DFT results

formula; symmetry; case; method; result
RbUO3Cl; P21/m; +3% uniaxial strain along [100]; r²SCAN; "lowest zone-center optical phonon frequency (negative if imaginary) 38.77 cm⁻¹; mean electronic dielectric constant ε∞ 3.285; static refractive index n(0) averaged over directions 1.813"
tetragonal strontium zinc fluoride Sr2ZnF6; I4/mmm, no. 139; -; LDA; V/N 12.5 Å3/atom